{"formula": "Hg2CdGa2Sn6I14Br2Cl8", "sg": "P-1", "xc": "HSE06+D3", "formation energy [eV atom⁻¹]": -0.7}
{"formula": "Mg₂CdAs₂", "sg": "P6₃mc", "case": "no spin", "xc": "r2SCAN meta-GGA", "formation energy [eV atom⁻¹]": -0.6}
{"formula": "Cu₅Mo₄O₁₂", "sg": "C2/m", "xc": "r2SCAN meta-GGA", "formation energy [eV atom⁻¹]": -1.5}
{"formula": "Zn₂TlSb₂", "sg": "I4cm", "xc": "r2SCAN+rVV10", "formation energy [eV atom⁻¹]": 0.0}
{"formula": "Zr2TeS3", "sg": "P-3m1", "xc": "r2SCAN+rVV10", "formation energy [eV atom⁻¹]": -1.6}
{"formula": "V₉Ru₃Au₄", "sg": "P4mm", "xc": "r2SCAN meta-GGA", "formation energy [eV atom⁻¹]": -0.2}
{"formula": "YSc₃O₆", "sg": "P2₁/m", "xc": "r2SCAN meta-GGA", "formation energy [eV atom⁻¹]": -3.8}
{"formula": "TiW₄C₅", "sg": "P6₃/mmc", "xc": "r2SCAN meta-GGA", "formation energy [eV atom⁻¹]": -0.4}
{"formula": "NbCo₄Zn₄", "sg": "I4/mmm", "xc": "r2SCAN meta-GGA", "formation energy [eV atom⁻¹]": 0.0}
{"formula": "Ru₂MnSb", "sg": "Fm-3m", "xc": "r2SCAN meta-GGA", "formation energy [eV atom⁻¹]": -0.2}
{"formula": "EuBi10HfGe12Te36", "sg": "C2", "xc": "r2SCAN+rVV10", "formation energy [eV atom⁻¹]": -0.3}
{"formula": "Cs₂NaGdH₄F₂", "sg": "Imm2", "xc": "r2SCAN+rVV10", "formation energy [eV atom⁻¹]": -1.4}